Calculated properties

NaLiCa2Tl2Sn2 [P-4m2] / r2SCAN+D3(BJ)-ATM / ΔH_mix relative to NaCaTlSn (F-43m) and LiCaTlSn (F-43m) 0.534 meV atom⁻¹